Computed values

## AuInO3 (space group C2/c)
DFT-PBE results
remark: doubtful
directional harmonic mean hole mass ⟨1/m_h*⟩⁻¹: 1.831 m_0

## Ga8P3As3Sb2 (space group Pm), +1.8% shear strain between [001] and [010]
PBE0@PBE results
remark: doubtful: a single step from semilocal orbitals may not be sound here
calculated minimum direct energy gap: 1.453 eV